DFT results

hybrid DFT (HSE06) predicts that BiSb5O8S (space group P1, No. 1) (remark: doubtful: it includes the strain energy of another functional's geometry) has an energy relative to the composition-weighted average of Bi6O8S and Sb6O8S in their R-3 forms of -10.64 meV atom⁻¹.
optPBE-vdW predicts that Bi2Sb4O8S (space group P-1) (remark: doubtful: the cell and its end members may not have kept one structure) has an energy relative to the composition-weighted average of Bi6O8S and Sb6O8S in their R-3 forms of -3.659 meV atom⁻¹.